DFT results

complex of one oxygen vacancy and 2 fluorine atoms near the interface of amorphous Al₂O₃ with the β-Ga₂O₃(-201) substrate, 0.7 Å into the amorphous Al2O3 from interface 2; DFT (r2SCAN) (remark: one site in one model; includes a wider rearrangement of the stack; not checked against measurements); binding energy (positive if bound) relative to 2 free F atoms (charge +1 before and after): 9.14 eV; binding energy (positive if bound) relative to 2 free F atoms (charge 0 before and after): 11.76 eV; binding energy (positive if bound) relative to 2 free F atoms (Fermi level at the CBM of β-Ga2O3): 11.76 eV